Simulation summary

rhombohedral Sr2PtCo3 (space group R-3m, No. 166) by DFT (PBEsol) -> bulk modulus 94 GPa
rhombohedral ordered Cd0.25Zn0.75O (space group R3m, No. 160) by PET-MAD-S 1.6 (machine-learned potential) -> bulk modulus 133 GPa
tetragonal LiBTiO4 (space group I-4, No. 82) by PET-OMat-S (machine-learned potential) -> bulk modulus 64 GPa
hexagonal La3NiAl5 (space group P-62m, No. 189) by HSE06 hybrid DFT -> bulk modulus 68 GPa
LiFeSeS (space group I212121) by SevenNet-l3i5 (machine-learned potential) (remark: not the ground state) -> bulk modulus 44 GPa
rhombohedral ordered Cd0.4Mg0.6S0.4Te0.6 (space group R3m, No. 160) by PET-OMAD-S+D3(BJ) (machine-learned potential) -> bulk modulus 47 GPa
monoclinic Sc3HfZr2Ni6 (space group C2/m, No. 12) by PET-OMat-S (machine-learned potential) -> bulk modulus 121 GPa
TiZnIn2 (space group P4/mmm) by PET-OMat-S (machine-learned potential) -> bulk modulus 79 GPa
monoclinic RuBiSe (space group P21/c, No. 14) by DFT (PBEsol) -> bulk modulus 123 GPa
SrPbAlNbO6 (space group F-43m) by DFT (PBEsol) -> bulk modulus 183 GPa
cubic MgYPdAu (space group F-43m, No. 216) by SevenNet-l3i5 (machine-learned potential) -> bulk modulus 83 GPa
monoclinic Ge3S5Se (space group Cm, No. 8) by rVV10 -> bulk modulus 40 GPa
Mg3BN3 (space group P4/mmm) by PET-MAD-S 1.6 (machine-learned potential) -> bulk modulus 118 GPa
tetragonal Ca2Zn2OSe2F2 (space group I4/mmm, No. 139) by DFT (PBEsol) -> bulk modulus 77 GPa
As3PTe6 (space group Cm) by PET-MAD-S 1.6+D3(BJ) (machine-learned potential) -> bulk modulus 22 GPa
triclinic SnTiSiGeO7 (space group P1, No. 1) by MACE-MPA-0 (machine-learned potential) -> bulk modulus 100 GPa
monoclinic PbAtI (space group Cm, No. 8) by rVV10 -> bulk modulus 17 GPa
BeHg2MgTe4 (space group I-4) by DFT (PBEsol) -> bulk modulus 44 GPa
rhombohedral ordered Mg0.2Zn0.8S0.2Se0.8 (space group R3m, No. 160) by DFT (PBEsol) -> bulk modulus 63 GPa
tetragonal Nb4Ru3Al (space group P4/mmm, No. 123) by DFT (PBEsol) -> bulk modulus 198 GPa
As2O2Se (space group I4/mmm) by SevenNet-0 (machine-learned potential) -> bulk modulus 90 GPa
tetragonal Li2GeN2 (space group I4/mmm, No. 139) by AM05 -> bulk modulus 42 GPa
rhombohedral In2Ga5Sb7 (space group R3m, No. 160) by MACE-MPA-0 (machine-learned potential) -> bulk modulus 46 GPa
hexagonal Zr2TaB6 (space group P6/mmm, No. 191) by SevenNet-0 (machine-learned potential) -> bulk modulus 268 GPa
monoclinic Mg3Hf5ZrN3 (space group Cm, No. 8) by DFT (PBEsol) -> bulk modulus 111 GPa
rhombohedral CdAs2PbO6 (space group R3, No. 146) by SevenNet-l3i5 (machine-learned potential) -> bulk modulus 25 GPa
Mn2FeZn (space group P4/mmm) by DFT (PBEsol) -> bulk modulus 187 GPa
La3GaC (space group Pm-3m) by HSE03 -> bulk modulus 58 GPa
antiperovskite Ca3SnO by DFT (PBEsol) -> bulk modulus 60 GPa
rhombohedral ordered Cs2Se0.5Te0.5 (space group R-3m, No. 166) by PET-OMat-S (machine-learned potential) -> bulk modulus 11 GPa
cubic MgIr2 (space group Fd-3m, No. 227) by MACE-MPA-0 (machine-learned potential) -> bulk modulus 176 GPa
monoclinic ordered Hf0.5Zr0.5STe (space group Cm, No. 8) by rVV10 -> bulk modulus 31 GPa